r2SCAN run on Nb5Ru6Au (space group Immm) finished: mean Bader charge (Nb) = 1.26 e, mean Bader charge (Ru) = -0.92 e, mean Bader charge (Au) = -0.79 e
r2SCAN run on palladium gold germanide Pd4Au3Ge (space group I4/mmm) finished: quadrupole coupling size (Ge) = 16.4 MHz, highest NQR line (Ge) = 2.73 MHz
r2SCAN run on Ce2NpO6 (space group P-3m1) finished: magnetisation = 0.29 T
r2SCAN run on TaPd8Al2 intermetallic (space group Immm) finished: plasma frequency = 3.91 eV, rms Fermi velocity = 5.35 ×10⁵ m/s, resistivity times mean free path = 18.8 ×10⁻¹⁶ Ω m², lowest plasma frequency = 3.07 eV, highest plasma frequency = 4.58 eV, resistivity times mean free path along best axis = 14.2 ×10⁻¹⁶ Ω m²